Calculated properties

| Formula | Symmetry | Case | Method | Lowest optical phonon at the zone centre (negative if imaginary) [cm⁻¹] |
|---|---|---|---|---|
| V$_{2}$TiSiC$_{4}$ | P3m1 | in the Ta$_{2}$TiSiC$_{4}$ lattice | PET-OMAD-S (machine-learned potential) | 111.5 |
| CaCu | Cmcm | in the CaAu lattice | DFT-HSE06 | 103.5 |